{"compound": "spinel tin(IV) nitride", "space_group": "#227", "method": "DFT (PBE)", "bulk elastic modulus [GPa]": 160, "experiment": "bulk modulus 149 GPa (γ, spinel, equation of state)"}